{"compound": "orthorhombic NiSi", "space_group": "Pnma, no. 62", "system": "free-standing (100) slab, 1.28 nm thick,, 20 atomic layers, both faces Si-terminated and cut 0.87 Å above the next Ni layer, with 5.4 N atoms/nm² adsorbed in an ordered layer on the top face, 300 K, current along [010], by projection on atomic spheres", "method": "DFT-r2SCAN", "remark": "partly reconstructed from the ideal cut; magnetic here, unlike the bulk, perhaps spuriously; functionals differ widely on its moments", "fraction of the ballistic conductance carried by layer 6 from the top (Ni) [%]": 5.4, "fraction of the ballistic conductance carried by layer 7 from the top (Ni) [%]": 5.6, "fraction of the ballistic conductance carried by layer 8 from the top (Si) [%]": 1.4, "fraction of the ballistic conductance carried by layer 9 from the top (Si) [%]": 1.5, "fraction of the ballistic conductance carried by layer 10 from the top (Ni) [%]": 5.9, "fraction of the ballistic conductance carried by layer 11 from the top (Ni) [%]": 5.6}